GGA-PBEsol gives Sb<sub>2</sub>O(SO<sub>4</sub>)<sub>2</sub> (No. 5) a calculated energy gap of 3.22 eV.
r²SCAN gives the (710) surface of Pb6ZrO8 (P21/c) (remark: perhaps lowered by a distortion) a surface formation energy of 0.58 J m⁻².